Calculated properties

Compound	System	Theory	Remark	Result
SiI₂OCH(CH₃)₂* → CH₃CH(CH₃)O* + SiI₂* on TiSi₂(021) (C49, Si-term., a < c < b)	-	optB88-vdW//rev-vdW-DF2	not checked against measurements; an adsorbate has partly split	ΔE_rxn (species adsorbed separately) -0.46 eV
reaction TiCl4* + Al* → TiCl3* + AlCl* on Al-terminated γ-TiAl(110)	-	rev-vdW-DF2	this method puts whole depositions too far uphill	ΔE_rxn (species adsorbed separately) -0.37 eV
amorphous TiO₂ surface bearing 4.1 OH groups per nm²	reaction [C2H5O]* + HfCl4 → Cl* + [C2H5O]HfCl3 at a full inhibitor layer of ethanol (bound by EtOH + OH* → C2H5O* + H2O; 4.1 per nm²), less one molecule per cell,, surface cell area 1.46 nm²	rev-vdW-DF2//r²SCAN+rVV10	not checked against measurements; in the adsorbed product the ligand only bridges to the surface; one patch of a glass that a learned potential made	energy change of reaction from isolated reactants to adsorbed products -1.56 eV
the reaction Ni(acac)* → Ni(CH3C(O)CC(CH3)O)* + H* on Al/Ni-terminated NiAl(110)	acac: acetylacetonate	optB88-vdW//rev-vdW-DF2	this method puts whole depositions too far uphill	ΔE_rxn (species adsorbed separately) 0.10 eV
elementary step SiC* -> C* + Si* on the Ru(0001) surface	-	optB88-vdW//rev-vdW-DF2	not checked against measurements	ΔE_rxn (species adsorbed separately) -0.31 eV
EtCp + O → cyclo[C(CHCH₃)CHCHCHCH] + OH (all species adsorbed on Rh(111))	-	optB88-vdW//rev-vdW-DF2	not checked against measurements	ΔE_rxn (species adsorbed separately) -0.14 eV
reaction Ru(EtCp)* → Ru* + (EtCp)* on Ru/Si-terminated CsCl-type RuSi(110)	-	RPBE//rev-vdW-DF2	this method puts whole depositions too far uphill	ΔE_rxn (species adsorbed separately) 2.13 eV
the reaction SiH2F* → SiH2* + F* on Mo/Si-terminated tetragonal MoSi2(110)	-	RPBE//rev-vdW-DF2	not checked against measurements	ΔE_rxn (species adsorbed separately) 0.20 eV